| Formula | Symmetry | Method | Remark | E_f [eV per atom] |
|---|---|---|---|---|
| manganese cadmium oxide (MnCd₃O₄) | No. 47 | DFT (LDA) | not the ground state; doubtful: it includes the strain energy of another functional's geometry | -1.21 |
| Hf-Ni-Ga compound HfNi₆Ga | No. 123 | hybrid DFT (HSE06) | - | -0.37 |